First-principles data

cyclopentadiene adsorbed on Ru(10$\bar{1}$5) was studied in detailed balance with unit sticking on r2SCAN+rVV10//rev-vdW-DF2 (remark: the same calculation in rev-vdW-DF2 missed its lab check on binding energies), where its log10 of the desorption rate constant in s⁻¹ (200 °C) equals -15.7, its log10 of the desorption rate constant in s⁻¹ (300 °C) equals -9.9 and its log10 of the desorption rate constant in s⁻¹ (400 °C) equals -5.9.
Within transition-state theory on r2SCAN+rVV10, the reaction MoO2(acac)2 → C10H13MoO6* + H* (by C-H scission; MoO2(acac)2 = bis(acetylacetonato)dioxomolybdenum) at a full inhibitor layer of aniline (bound by aniline → C6H6N* + ½ H2; 2.6 per nm²) on bare Mo(110) slab (1.54 nm² supercell, gas pressure 10 Pa) (remark: not checked against measurements; with estimated vibrations) is found to have a log10 of the prefactor of the reaction from the adsorbed state in s⁻¹ (250 °C) of 9.4 and a log10 of the rate constant of the reaction from the adsorbed state in s⁻¹ (250 °C) of -3.3.